Simulation summary

Task: estimate the r2SCAN+rVV10 result for CuAu3(100) (Pm-3m) on a CaS(100) (Fm-3m) substrate (remark: this method failed a lab check: work of separation).
Answer: interfacial work of separation 0.966 J/m²

Q: What does r2SCAN+rVV10 give for R-3m CaCN2(01-12) on F-43m InSb(110)?
A: The interfacial work of separation is 0.327 J/m², the smallest cross-interface atomic separation is 2.36 Å and the interface dipole barrier is -0.759 eV.